crystal & space group & system & theory & electron affinity [eV] \\
\hline
rock-salt LiCl & Fm-3m & (110) surface, 14.6 Å film & RPBE & 1.54 \\